Calculated properties

crystal, symmetry, method, result
hafnium tantalum tungsten silicide (Hf4TaW3Si4), "I-42m, tetragonal", PET-OMat-S (machine-learned potential), isotropic shear modulus μ (Hill approximation) 57.42 GPa; E_Hill 156.3 GPa; ω_max(Γ) of the simulation cell 367.0 1/cm; Poisson's ratio νH in the Hill approximation 0.361; polycrystalline P-wave velocity 4.593 km s⁻¹; transverse wave speed cT in a polycrystalline solid 2.144 km s⁻¹
Nb-Mo compound NbMo, "Cmmm, orthorhombic", PET-OMAD-S (machine-learned potential), isotropic shear modulus μ (Hill approximation) 58.84 GPa; E_Hill 160.9 GPa; energy relative to the CsCl-type phase 46.89 meV per atom; Poisson's ratio νH in the Hill approximation 0.367; polycrystalline P-wave velocity 5.404 km s⁻¹; transverse wave speed cT in a polycrystalline solid 2.474 km s⁻¹
tungsten aluminum indium oxide (W2AlInO8), "Cm, monoclinic", DFT-PBEsol, "isotropic shear modulus μ (Hill approximation) 108.4 GPa; E_Hill 279.7 GPa; ω_max(Γ) of the simulation cell 844.7 1/cm; energy of mixing ΔE_mix (reference states: WAlO4 and WInO4, both in space group C2/m) 16.61 meV per atom; Poisson's ratio νH in the Hill approximation 0.290; polycrystalline P-wave velocity 6.716 km s⁻¹"
barium radium palladium oxide (BaRaPd2O6), "P3m1, trigonal", PET-MAD-S 1.6 (machine-learned potential), isotropic shear modulus μ (Hill approximation) 29.71 GPa; E_Hill 78.49 GPa; elastic stiffness coefficient c11 127.3 GPa; elastic stiffness coefficient c12 46.27 GPa; elastic stiffness coefficient c13 24.48 GPa; elastic stiffness coefficient c33 223.5 GPa